| compound | symmetry | functional | density of states within about 0.2 eV of the Fermi energy [states/eV per atom] | avg. Fermi velocity v_F [10⁵ m/s] |
|---|---|---|---|---|
| WSe3 | Pm-3m | DFT-PBEsol | 0.681 | 6.000 |